{"formula": "diamond cubic Si", "sg": "Fd-3m", "case": "S on Si's site next to interstitial H, in its lowest form at each charge", "xc": "HSE", "defect relaxation volume for q = 0 [Å³]": 4.0, "strain derivative of the formation energy in charge state 0 under tensile biaxial strain in the (001) plane [meV/%]": -31, "minimum ∂E_form/∂ε over orientations, uniaxial tension along [110] with lateral relaxation, charge state 0 [meV/%]": -21, "maximum ∂E_form/∂ε over orientations, uniaxial tension along [110] with lateral relaxation, charge state 0 [meV/%]": -8}